Simulation summary

P on In's site near the interface of HfO2 on In-terminated InP(001) (3.6 Å into the InP from interface 1, the upper cation-terminated (001) face of InP against HfO2, at a site bonded to 4 P) was studied in r2SCAN (remark: one site in one model; one charge is only metastable; includes a wider rearrangement of the stack; its depth differs with its charge; the same calculation in HSE06 missed its lab check), where its transition level above valence band of InP (+2/+1) equals 1.24 eV.